Simulation summary

Crystal, System, Method, Remark, ¹⁷O quadrupolar coupling constant C_Q [MHz]
"a-InGaZnO4 (low density, 5.24 g/cc)", "O atom (bonded to 3 In and 1 Ga at 1.91 to 2.23 Å), non-defective cell, melt-quench realization 8", LAK on r2SCAN geometries, such values missed their lab check; a learned potential made the glass, -1.73